Crystal	Symmetry	Theory	Energy of the cheapest swap of two unlike atoms [eV]
CaGa<sub>2</sub>P<sub>2</sub>	P6<sub>3</sub>/mmc, no. 194	DFT (r2SCAN)	3.23
Ti<sub>2</sub>Mn<sub>4</sub>Al<sub>3</sub>	P-3m1, no. 164	DFT (r2SCAN)	0.42
In<sub>4</sub>AsP<sub>3</sub>	Amm2, no. 38	r2SCAN+rVV10	3.24
D022 VPd3	I4/mmm	DFT (r2SCAN)	0.50